Calculated properties

[SCAN] SnAl2SrO6 (space group I-42m, tetragonal): calculated bandgap energy = 1.39 eV